DFT results

(11-20)-oriented LaHg<sub>2</sub> surface (space group P6/mmm), slab thickness = 5.0 Å by r2SCAN -> DOS near E<sub>F</sub> (about ±0.2 eV) 1.251 states/eV per atom
Mg<sub>2</sub>Sc<sub>3</sub>Ni<sub>2</sub>, (110)-cut slab, slab thickness of about 11 Å, indexed in the ordered cell, Mg atoms nearest the surface replaced with In by HSE06 -> magnetic moment per atom 0.0 μ_B/atom
(001)-oriented VNbO<sub>4</sub> surface (space group C2/m), slab thickness = 6.2 Å by PBEsol+SOC -> magnetic moment per atom 0.3 μ_B/atom
(11-20)-oriented Co<sub>3</sub>PdNi<sub>2</sub> surface (space group P-6m2), slab thickness = 7.6 Å by vdW-DF2 -> DOS near E<sub>F</sub> (about ±0.2 eV) 1.304 states/eV per atom, degree of spin polarisation around E<sub>F</sub> -80.16 %, max. atomic spin moment m<sub>s</sub> 1.915 μ_B
HgZn<sub>3</sub>Te<sub>4</sub> (space group Pmn2<sub>1</sub>), Ag substituting for Hg, 1/4 substitution by HSE06 -> calculated max. energy gap near E<sub>F</sub> 1.539 eV, calculated energy separation between the highest filled and lowest empty states 0.000 eV
Al<sub>3</sub>N<sub>2</sub>As (space group P6<sub>3</sub>mc), neutral Al monovacancy (next to 1 N), cell size N<sub>atoms</sub> = 48 by r2SCAN+SOC -> DOS near E<sub>F</sub> (about ±0.4 eV) 0.067 states/eV per atom
(11-20)-oriented CdHg<sub>2</sub>Zn<sub>2</sub>S<sub>5</sub> surface (space group R3m), slab thickness = 8.0 Å by PBEsol+D3(BJ) (remark: doubtful: it includes the strain energy of another functional's geometry) -> surface energy per unit area 0.6 J/m^2
LaGaSe<sub>2</sub> (space group C2), neutral Ga monovacancy, cell size N<sub>atoms</sub> = 32 by optPBE-vdW -> calculated energy separation between the highest filled and lowest empty states 0.000 eV
B13C2 (space group R-3m) by r2SCAN -> DOS near E<sub>F</sub> (about ±0.4 eV) 0.212 states/eV per atom
Nb<sub>4</sub>AlB (space group P4/mcc) by OFR2 -> DOS near E<sub>F</sub> (about ±0.4 eV) 0.572 states/eV per atom
Ca<sub>4</sub>H<sub>3</sub>F<sub>5</sub> (space group P-43m) by r2SCAN -> directionally averaged hole effective mass (harmonic mean) 2.185 m0, optical transition energy (median) 10.48 eV, ΔH<sub>mix</sub> relative to CaF<sub>2</sub> (Fm-3m) and CaH<sub>2</sub> (Fm-3m) 6.975 meV/atom
(11-20)-oriented Hf<sub>2</sub>AsP surface (space group R3m), slab thickness = 7.3 Å by PBEsol -> work function Φ 4.1 eV
PdNi<sub>7</sub> (space group R-3m) by PET-OMat-S (machine-learned potential) -> atomic volume 11 Å³/atom
Rb2Na3Br5 (space group C2/m), neutral Br vacancy (next to 4 Na), 30-atom cell by HSE06 -> calculated max. energy gap near E<sub>F</sub> 3.764 eV, calculated energy separation between the highest filled and lowest empty states 0.617 eV, total magnetization of the cell 1 μ_B, max. atomic spin moment m<sub>s</sub> 0.055 μ_B
MgBi<sub>4</sub>O<sub>8</sub> (space group P-1), neutral Bi monovacancy (site 1 of 3), cell size N<sub>atoms</sub> = 26 by r2SCAN -> calculated max. energy gap near E<sub>F</sub> 0.619 eV, calculated energy separation between the highest filled and lowest empty states 0.000 eV
ScPt<sub>5</sub>P (space group P4/mmm), neutral Pt monovacancy (12-fold site), 28-atom cell, chemical potentials of the pure elements by PBEsol -> defect formation enthalpy ΔH<sub>f</sub> 1.8 eV
CsSrSbBr<sub>6</sub> (space group P312) by PET-MAD-S 1.6 (machine-learned potential) (remark: without LO-TO splitting) -> maximum zone-center phonon frequency (no LO-TO splitting) 177 cm^-1
Hf<sub>4</sub>NbC<sub>2</sub>N<sub>3</sub> (space group C2/m), neutral N monovacancy (next to 4 Hf and 2 Nb), cell size N<sub>atoms</sub> = 30 by r2SCAN -> average nearest-neighbor outward relaxation at the defect site 0.043 angstrom, max. displacement of host atoms 0.058 angstrom
(111)-oriented L12-ordered AgCu<sub>3</sub> surface, slab thickness = 6.4 Å by LDA (VWN) (remark: doubtful: it includes the strain energy of another functional's geometry) -> surface energy per unit area 1.6 J/m^2
ilmenite-type ZnTiO<sub>3</sub> (space group R-3), As substituting for Zn, 1/8 substitution by vdW-DF-cx -> total magnetization of the cell 0.982 μ_B, max. atomic spin moment m<sub>s</sub> 0.211 μ_B
In5GaN6 (space group Cm), O substituting for N (site 6 of 6), 16.7% O by HSE06 -> calculated energy separation between the highest filled and lowest empty states 0.000 eV
ScFe<sub>2</sub>CP (space group Cmcm) by PBEsol -> DOS near E<sub>F</sub> (about ±0.4 eV) 0.579 states/eV per atom
Ba2ZnSn (space group P21/m), Ge substituting for Sn, 1 in 8 by MACE-MPA-0 (machine-learned potential) (remark: doubtful: it relaxed to a cell whose proportions differ from the given one's by over 8%) -> ΔE<sub>sub</sub> 0.2 eV
Co<sub>4</sub>NiCu<sub>2</sub> (space group R-3m) by PET-OMat-S (machine-learned potential) -> heat of formation 0.0 eV atom⁻¹
SrAg<sub>5</sub>Al<sub>7</sub> (space group Imm2) by vdW-DF-cx (remark: doubtful: it includes the strain energy of another functional's geometry) -> heat of formation -0.2 eV atom⁻¹
Ba<sub>7</sub>F<sub>12</sub>Cl<sub>2</sub> (space group P-6), neutral Cl monovacancy (15-fold site), cell size N<sub>atoms</sub> = 42 by r2SCAN+D3(BJ)-ATM -> total magnetization of the cell 1 μ_B, max. atomic spin moment m<sub>s</sub> 0.016 μ_B
BiSeBr, neutral Bi-on-Br antisite in a sheet, 36-atom cell, from the pure elements by r2SCAN -> defect formation enthalpy ΔH<sub>f</sub> 2.9 eV
Ti<sub>2</sub>MoGe<sub>6</sub> (space group C222), Hf substituting for Ti, 1/8 substitution by MACE-MPA-0 (machine-learned potential) -> ΔE<sub>sub</sub> 0.2 eV
BaFe<sub>2</sub>B<sub>2</sub>O<sub>7</sub> (space group R32) by HSE06 (remark: not the ground state) -> calculated max. energy gap near E<sub>F</sub> 3.914 eV, calculated energy separation between the highest filled and lowest empty states 3.914 eV, max. atomic spin moment m<sub>s</sub> 3.969 μ_B
NiWO4 (space group P21/c), (010) surface, 9.3 Å film by BEEF-vdW -> max. atomic spin moment m<sub>s</sub> 1.571 μ_B
MnPd5 (space group Amm2), neutral Mn-on-Pd antisite (site 3 of 3), 36-atom cell, Pd-rich by SCAN+rVV10 (remark: doubtful: it includes the strain energy of another functional's geometry) -> defect formation enthalpy ΔH<sub>f</sub> 0.2 eV
(11-20)-oriented YAuSi surface (space group P-6m2), slab thickness = 10.7 Å by r2SCAN+SOC -> calculated band gap 0.0 eV